{"formula": "α-quartz SiO2(10-10) with 7.6 vicinal SiOH/nm²", "case": "band of the symmetric Si-C stretch of CH3 bonded to Si (mixed with the symmetric Si-O stretch of O bonded to two Si; one mode per cell) at the reacting site after the step O-H* + SiMe3(NMe2) → O-SiMe3* + HNMe2, cell area 1.3 nm²", "xc": "rev-vdW-DF2", "remark": "the product may have lower forms", "mean bond distance of the stretching bonds [Å]": 1.867}
{"formula": "NH2/NH-terminated β-Si3N4(0001) (6.0 NH2 nm⁻², 6.0 NH nm⁻²)", "case": "band of the N-H stretch of weakly hydrogen-bonded NH bonded to two Si (one mode per cell) at the reacting site after the step N-H* + N-HfCl3* → (N)2HfCl2* + HCl (earlier: HfCl4 binds at N-H and loses Cl as HCl), cell area 1.5 nm²", "xc": "r2SCAN+rVV10", "remark": "the product may have lower forms", "mean bond distance of the stretching bonds [Å]": 1.019, "k∥ (Cartesian, interatomic, along the bond) [eV/Å²]": 39.2, "H···N hydrogen-bond length [Å]": 2.55}
{"formula": "amorphous InGaZnO4 with 6.9 OH per nm²", "case": "band of the Ga-O stretch of OH bonded to Ga and W (mixed with the antisymmetric W-F stretch of F bonded to W; Ga-F stretch of F bonded to Ga and W; one mode per cell) at the reacting site before the step O-H* + O-WF5* → (O)2WF4* + HF (earlier: WF6 binds at O-H and loses F as HF), 1.2 nm² cell", "xc": "rev-vdW-DF2", "remark": "one small patch, and a learned potential made the glass", "mean bond distance of the stretching bonds [Å]": 1.981}
{"formula": "(0001)-oriented α-Al2O3 with a hydroxylated surface (15.3 bridging OH sites/nm²)", "case": "band of the symmetric C-H stretch of CH3 bonded to Si (3 modes per cell) at the reacting site before the step O-SiMe3* + TiCl4 → O-TiCl3* + SiMe3Cl (earlier: SiMe3(NMe2) binds at O-H and loses NMe2 as HNMe2), cell area 1.4 nm²", "xc": "r2SCAN+rVV10", "mean bond distance of the stretching bonds [Å]": 1.095, "k∥ (Cartesian, interatomic, along the bond) [eV/Å²]": 29.8}
{"formula": "bare Ru(0001)", "case": "band of the symmetric Ti-Cl stretch of Cl bonded to Ru and Ti (mixed with the Ru-Cl stretch of Cl bonded to Ru and Ti; one mode per cell) at the reacting site before the step TiCl3* → TiCl2* + Cl* (earlier: TiCl4 dissociates at its bond to Cl), 1.0 nm² cell", "xc": "PBEsol", "mean bond distance of the stretching bonds [Å]": 2.309}
{"formula": "SH/H-terminated Ge(100)-(2×1) (one of each per dimer, all SH on the same side of the dimer row)", "case": "band of the Mo-O stretch of O bonded to Mo (the lower in wavenumber of 2 such; one mode per cell) at the reacting site after the step S-H* + MoO2Cl2 → S-MoO2Cl* + HCl, cell area 1.3 nm²", "xc": "rev-vdW-DF2", "remark": "the product may have lower forms", "mean bond distance of the stretching bonds [Å]": 1.724}
{"formula": "clean Ir(111)", "case": "band of the symmetric B-F stretch of F bonded to B (one mode per cell) at the reacting site before the step F* + BF2* → BF3 (earlier: BF3 dissociates at its bond to F), cell area 1.0 nm²", "xc": "r2SCAN+rVV10", "mean bond distance of the stretching bonds [Å]": 1.324, "k∥ (Cartesian, interatomic, along the bond) [eV/Å²]": 32.4}
{"formula": "Si(110) surface with all other sites capped by H", "case": "band of the Si-H stretch of SiH bonded to three Si (one mode per cell) beside the reacting site before the step SiH2Cl2(g) → SiHCl2* + H* (at two bonded surface atoms (bare Ge and bare Ge)), cell area 1.3 nm²", "xc": "r2SCAN+rVV10", "mean bond distance of the stretching bonds [Å]": 1.496, "k∥ (Cartesian, interatomic, along the bond) [eV/Å²]": 15.7}